Computed values

Crystal	System	Theory	Remark	Result
gas-phase reaction Sc(iBu)Cl2 → ScCl2 + iBu	-	PBE0-D3(BJ)	-	length of the Sc-C bond to the dissociating ligand before dissociation 2.124 angstrom; Wiberg-Mayer bond order to the leaving group (total) 0.81; inverse compliance constant of the breaking bond 179 N/m; net charge on the dissociating ligand in the undissociated reactant from Bader analysis -0.49 e; unrelaxed electronic dissociation energy 331 kJ mol⁻¹
B_Ti in a-Ti₄₂C₁₇N₄₁	sample mean, one value per site	r2SCAN meta-GGA	not checked against measurements; a learned potential made the glass	E_sub with μ_B and μ_Ti set to the bulk elements 2.72 eV